DFT results

Q: What does DFT (r2SCAN) give for tetragonal Al4La2Pd3Zn [P-4m2]?
A: The mean Bader charge (La) is 1.53 e, the mean Bader charge (Pd) is -2.35 e, the mean Bader charge (Zn) is -0.93 e and the mean Bader charge (Al) is 1.23 e.

Task: estimate the hybrid DFT (HSE06) result for KNaCo2Br8 [P1].
Answer: sizes of the largest moments within atomic spheres (Co) 2.87 μB and sizes of the largest moments within atomic spheres (Br) 0.17 μB